Calculated properties

compound, system, theory, remark, "IS energy referenced to the separated reactants, neutral dangling bond and gas-phase H2S [eV]"
C_3≡Si• defect near the interface of SiO2 on the polar faces of 4H-SiC, "0.8 Å into the 4H-SiC from interface 1, the Si face, (0001), of 4H-SiC against SiO2, total charge 0, reaction: Si• + H2S → Si-SH + H", RPBE, one path at one site in one model; not checked against measurements, 1.56